According to r²SCAN+rVV10, EtOH adsorbed on fluorinated bixbyite Y2O3(111), with 3.1 bridging F per nm² (non-dissociative adsorption, θ = 0.52 nm⁻²) has a shortest bond from adsorbate O to surface Y of 2.41 Å, a shortest hydrogen bond (O-H···F, from the adsorbate's H to the acceptor) of 1.64 Å, a largest change in O-H bond length on adsorption of 0.028 Å and a largest change in C-O bond length on adsorption of 0.016 Å.